Calculated properties

orthorhombic In$_{5}$P$_{4}$As (Imm2, #44) by PBEsol+D3(BJ) → calculated band gap 0.26 eV
MoSi5C6 (P3m1) by HSE06 → calculated band gap 0.00 eV